Task: estimate the GGA-PBEsol result for Fe on the Ni site (Fe$_\text{Ni}$) (next to 1 Ge, 6 Ni and 6 Si) in GeNi$_4$Si$_3$ [R3] (25% Fe doping).
Answer: density of states N(E) averaged over approximately E$_F$ ± 0.4 eV 0.378 states/eV per atom